Simulation summary

RPBE gives TaN (P-6m2) (WC structure, under uniaxial tensile stress along [2-1-13]) (remark: not checked against measurements; in r2SCAN an instability sets in before the peak) an ε_eng at peak tensile stress of 17.5 %.